monoclinic sodium triniobate (P2_1/m), NM calculation / r²SCAN / density 3.85 g/cm3 / cohesive energy 6.33 eV/atom